Simulation summary

compound	functional	remark	log10 of the forward rate constant in s⁻¹ (200 °C)	log10 of the forward rate constant in s⁻¹ (300 °C)	log10 of the forward rate constant in s⁻¹ (400 °C)	log10 of the backward rate constant in s⁻¹ (300 °C, per site at unit coverages)
reaction Ru(EtCp)* → Ru* + (EtCp)* on Ru(0001)	harmonic transition-state theory on optB88-vdW//rev-vdW-DF2	the same calculation in rev-vdW-DF2 missed its lab check on barriers; DFT didn't follow the whole path	1.2	3.1	4.4	4.5